First-principles data

r2SCAN meta-GGA gives strontium interstitial in amorphous Al₂O₃ (charge +2, mean over cells' lowest sites) (remark: this method missed its lab check; a learned potential made the glass) a distance from Sr to its nearest atom of 2.35 Å.